r2SCAN+rVV10 gives the (100) surface of CsRbMgCd2Te4 [Ima2] (remark: may be polar) a surface energy of 0.72 J m-2.